compound; symmetry; functional; mean electron effective mass [electron masses]
Ce2O2BrCl; P4mm; r²SCAN+U; 1.90